AuInSn2 [P4/mmm, no. 123]; DFT (PBEsol); formation energy per atom: -0.07 eV/atom
ScNiCu [Imma, no. 74]; TM (remark: doubtful: it includes the strain energy of another functional's geometry); formation energy per atom: -0.33 eV/atom
Mg3VRh4 [P4/mmm, no. 123]; DFT (r2SCAN); formation energy per atom: -0.55 eV/atom
Ga4PNSb2 [Pmm2, no. 25]; SevenNet-0 (machine-learned potential) (remark: doubtful: it relaxed to a cell whose proportions differ from the given one's by over 8%); formation energy per atom: -0.07 eV/atom
MgZr3 [Pmmn, no. 59]; SevenNet-l3i5 (machine-learned potential); formation energy per atom: 0.03 eV/atom
AlB4P5 [R3m, no. 160]; hybrid DFT (HSE06); formation energy per atom: -0.35 eV/atom
Hf3Pt2Au [P4/mmm, no. 123]; OFR2; formation energy per atom: -0.81 eV/atom
CsNbF6 [R-3m, no. 166]; DFT (PBEsol); formation energy per atom: -3.17 eV/atom